Simulation summary

SnSi2GeO8 [P-1] was studied in rigid-ion Morse (force field), where its shear sound speed (polycrystalline) equals 5.009 km/s and its elastic-constant Debye temperature TD equals 786.2 K.
Within MACE-MPA-0+D3(BJ) (machine-learned potential), CdMgZn2O4 [Amm2, #38] is found to have a shear sound speed (polycrystalline) of 2.172 km/s and an elastic-constant Debye temperature TD of 305.6 K.
Within PET-OMat-S+D3(BJ) (machine-learned potential), In3Al3AsP2Bi3 [Cm, #8] is found to have a shear sound speed (polycrystalline) of 2.088 km/s and an elastic-constant Debye temperature TD of 225.2 K.
Hg2MgZn5S4Te4 [P1, #1] was studied in MACE-MPA-0+D3(BJ) (machine-learned potential), where its shear sound speed (polycrystalline) equals 1.578 km/s and its elastic-constant Debye temperature TD equals 179.8 K.
Ca4Te3Se [Pm-3m, #221] was studied in PET-OMat-S (machine-learned potential), where its shear sound speed (polycrystalline) equals 2.445 km/s and its elastic-constant Debye temperature TD equals 255.7 K.
Within vdW-DF-cx, TaNb [Pm-3m, #221] is found to have a shear sound speed (polycrystalline) of 1.955 km/s and an elastic-constant Debye temperature TD of 252.3 K. When Nb0.5Ta0.5 (alloy, Im-3m) is measured, the Debye temperature is 261 K.
Within PET-MAD-S 1.6 (machine-learned potential), Mo2WC3 [R32, #155] is found to have a shear sound speed (polycrystalline) of 4.029 km/s and an elastic-constant Debye temperature TD of 608.8 K.
Within MACE-MPA-0+D3(BJ) (machine-learned potential), Hf2TiSnO8 [P2, #3] is found to have a shear sound speed (polycrystalline) of 2.620 km/s and an elastic-constant Debye temperature TD of 370.6 K.
Sn3Ge4Si2C [Cm, #8] was studied in GFN1-xTB (tight binding), where its shear sound speed (polycrystalline) equals 2.217 km/s and its elastic-constant Debye temperature TD equals 264.2 K.
Within SevenNet-l3i5 (machine-learned potential), MgCd2Zn3O6 [Cm, #8] is found to have a shear sound speed (polycrystalline) of 2.340 km/s and an elastic-constant Debye temperature TD of 327.6 K.
SnSiGe2 [P-4m2, #115] was studied in DFT (LDA), where its shear sound speed (polycrystalline) equals 3.025 km/s and its elastic-constant Debye temperature TD equals 347.2 K.
Within DFT-r2SCAN, AlGa3Sb4 [P-43m] is found to have a shear sound speed (polycrystalline) of 2.572 km/s and an elastic-constant Debye temperature TD of 276.8 K.
Al2PAs [R3m, #160] was studied in PBE+D3(BJ), where its shear sound speed (polycrystalline) equals 3.819 km/s and its elastic-constant Debye temperature TD equals 454.3 K.
Within PET-OMAD-S+D3(BJ) (machine-learned potential), CdMg2ZnSe2Te2 [Cmm2] is found to have a shear sound speed (polycrystalline) of 1.742 km/s and an elastic-constant Debye temperature TD of 193.0 K.
ZrVB4 [Immm, #71] was studied in MACE-MPA-0 (machine-learned potential), where its shear sound speed (polycrystalline) equals 6.079 km/s and its elastic-constant Debye temperature TD equals 951.1 K.
Within SevenNet-l3i5 (machine-learned potential), Sc2SiGeO7 [Cm, #8] is found to have a shear sound speed (polycrystalline) of 4.010 km/s and an elastic-constant Debye temperature TD of 578.8 K.
LuInAl2O6 [R3] was studied in DFT-PBEsol, where its shear sound speed (polycrystalline) equals 3.724 km/s and its elastic-constant Debye temperature TD equals 569.4 K.
Fe4Cu2PtNi [Amm2, #38] was studied in PET-OMat-S (machine-learned potential), where its shear sound speed (polycrystalline) equals 2.540 km/s and its elastic-constant Debye temperature TD equals 367.3 K.
Mo2WAl [Imm2, #44] was studied in PET-MAD-S 1.6 (machine-learned potential), where its shear sound speed (polycrystalline) equals 3.154 km/s and its elastic-constant Debye temperature TD equals 418.9 K.
Within rigid-ion Morse (force field), Sn2TiSiO8 [Immm] is found to have a shear sound speed (polycrystalline) of 4.586 km/s and an elastic-constant Debye temperature TD of 691.9 K.
Cd2As3P [C2] was studied in DFT-PBEsol, where its shear sound speed (polycrystalline) equals 1.992 km/s and its elastic-constant Debye temperature TD equals 230.1 K.
ZrScBC2 [Cmcm] was studied in PET-OMAD-S (machine-learned potential), where its shear sound speed (polycrystalline) equals 4.202 km/s and its elastic-constant Debye temperature TD equals 616.8 K.
Sc2AlInN4 [Pmmm, #47] was studied in DFT-PBE, where its shear sound speed (polycrystalline) equals 5.070 km/s and its elastic-constant Debye temperature TD equals 743.8 K.
Li6Sb2SeS5 [P1, #1] was studied in PET-OMat-S (machine-learned potential), where its shear sound speed (polycrystalline) equals 2.474 km/s and its elastic-constant Debye temperature TD equals 292.2 K.